We ran DFT-r2SCAN on SnRuF8 [P4/mmm] and found that its ρ is 4.73 g/cm3, its energy relative to competing phases is 34 meV/atom, its cohesive energy of the solid is 3.90 eV atom⁻¹ and its density of states at the Fermi level is 0.14 per eV per atom.
When ordered EuHf0.5Zr0.5O3 [Fm-3m] is calculated with DFT-PBE, the ρ is 7.75 g/cm3, the energy relative to competing phases is 76 meV/atom and the cohesive energy of the solid is 6.72 eV atom⁻¹.